DFT results

lithium copper oxide (LiCuO) [No. 139] by r2SCAN+rVV10 → theoretical density 4.32 g/cm^3, formation energy ΔE_cp relative to the most competing phases 4 meV per atom, energy of cohesion 4.17 eV per atom
tungsten trioxide [No. 62] by DFT-PBE → theoretical density 6.77 g/cm^3, formation energy ΔE_cp relative to the most competing phases -52 meV per atom, energy of cohesion 6.61 eV per atom [observed: WO3 (P21/c): density = 7.16 g/cm³ (specific gravity), cohesive energy = 2439.8 kJ/mol, or 6.3217 eV per atom (atomisation enthalpy at 298 K)]
magnesium zinc nitride (Mg2ZnN2) [No. 139] by DFT-r2SCAN → theoretical density 3.97 g/cm^3, formation energy ΔE_cp relative to the most competing phases 14 meV per atom, energy of cohesion 3.50 eV per atom
Ba4As2Te [Fd-3m] by DFT-r2SCAN → theoretical density 4.00 g/cm^3, formation energy ΔE_cp relative to the most competing phases 76 meV per atom, energy of cohesion 3.80 eV per atom
thallium fluoride [No. 57] by DFT-PBE → theoretical density 7.13 g/cm^3, formation energy ΔE_cp relative to the most competing phases -303 meV per atom, energy of cohesion 3.31 eV per atom [observed: density = 8.36 g/cm³ (293 K), cohesive energy = 582 kJ/mol, or 3.02 eV per atom (heats of formation)]
Pb2CaTeO6 [No. 15] by DFT-r2SCAN → theoretical density 7.84 g/cm^3, energy of cohesion 4.43 eV per atom [observed: Pb2CaTeO6 (monoclinic): density = 7.888 g/cm³ (X-ray density)]
platinum iridium oxide (PtIrO4) [No. 10] by DFT-r2SCAN → theoretical density 11.65 g/cm^3, formation energy ΔE_cp relative to the most competing phases 24 meV per atom, energy of cohesion 4.79 eV per atom, Fermi-level density of states 0.25 per eV per atom
HfRb2TeO6 [No. 225] by DFT-r2SCAN → theoretical density 7.15 g/cm^3, formation energy ΔE_cp relative to the most competing phases 14 meV per atom, energy of cohesion 4.91 eV per atom
Sr2BiRuO6 [P21/c] by DFT-r2SCAN → theoretical density 6.78 g/cm^3, formation energy ΔE_cp relative to the most competing phases 21 meV per atom, energy of cohesion 4.96 eV per atom
MnCO3 [P2/c] by r2SCAN+U+rVV10 → theoretical density 3.61 g/cm^3, formation energy ΔE_cp relative to the most competing phases 39 meV per atom [observed: MnCO3 (rhodochrosite, R-3c): density = 3.7 g/cm³ (at STP)]
Li-La-Bi compound Li3LaBi2 [No. 164] by DFT-r2SCAN → theoretical density 6.50 g/cm^3, formation energy ΔE_cp relative to the most competing phases -28 meV per atom, energy of cohesion 3.09 eV per atom
CaRh2As2 [P3221] by DFT-r2SCAN → theoretical density 6.69 g/cm^3, energy of cohesion 4.59 eV per atom, Fermi-level density of states 0.037 per eV per atom
iron hafnium tantalum oxide (FeHfTa4O13) [No. 38] by DFT-PBE → theoretical density 7.44 g/cm^3, formation energy ΔE_cp relative to the most competing phases 35 meV per atom, energy of cohesion 7.16 eV per atom, Fermi-level density of states 0.18 per eV per atom
strontium europium hydride (SrEuH4) [No. 11] by r2SCAN+rVV10 → theoretical density 4.86 g/cm^3, formation energy ΔE_cp relative to the most competing phases 6 meV per atom, energy of cohesion 2.97 eV per atom
lutetium oxyfluoride [No. 129] by DFT-r2SCAN → theoretical density 8.92 g/cm^3, formation energy ΔE_cp relative to the most competing phases 113 meV per atom, energy of cohesion 6.72 eV per atom
barium lanthanum arsenide (Ba3LaAs3) [No. 161] by r2SCAN+rVV10 → theoretical density 5.57 g/cm^3, formation energy ΔE_cp relative to the most competing phases -21 meV per atom, energy of cohesion 4.38 eV per atom
sodium manganese sulfide (Na2MnS3) [No. 12] by DFT-r2SCAN → theoretical density 2.90 g/cm^3, formation energy ΔE_cp relative to the most competing phases 3 meV per atom, energy of cohesion 3.46 eV per atom
Li3K4As7Te7O42 [No. 149] by r2SCAN+rVV10 → theoretical density 4.65 g/cm^3, formation energy ΔE_cp relative to the most competing phases 0 meV per atom
WLiN2Cl4 [No. 82] by r2SCAN+U+rVV10 → theoretical density 3.60 g/cm^3, formation energy ΔE_cp relative to the most competing phases 110 meV per atom
1T-tantalum disulfide by r2SCAN+rVV10 → theoretical density 6.97 g/cm^3, formation energy ΔE_cp relative to the most competing phases 23 meV per atom, energy of cohesion 6.02 eV per atom, Fermi-level density of states 0.49 per eV per atom [observed: density = 7.1 g/cm³ (1s, pycnometry); TaS2 (phase not stated): cohesive energy = 5.87 eV per atom]
BPO4 [C2221] by DFT-PBE → theoretical density 2.71 g/cm^3, formation energy ΔE_cp relative to the most competing phases 19 meV per atom, energy of cohesion 5.97 eV per atom [observed: BPO4 (tetragonal, I-4): density = 2.804 g/cm³ (X-ray density, grown by chemical transport)]
strontium iron oxide (Sr4FeO5) [No. 71] by r2SCAN+U → theoretical density 5.06 g/cm^3, formation energy ΔE_cp relative to the most competing phases 15 meV per atom
Rh2Pt4GeSi [Cm] by DFT-r2SCAN → theoretical density 15.50 g/cm^3, formation energy ΔE_cp relative to the most competing phases 20 meV per atom, energy of cohesion 5.72 eV per atom, Fermi-level density of states 0.79 per eV per atom
LuMo6AsS7 [P1] by DFT-r2SCAN → theoretical density 5.81 g/cm^3, formation energy ΔE_cp relative to the most competing phases 76 meV per atom, energy of cohesion 5.01 eV per atom, Fermi-level density of states 0.21 per eV per atom